Calculated properties

Within PW91, rhombohedral MnP2FeO6 (R3, #146) is found to have a net magnetic moment μ of 0.1 μB/atom.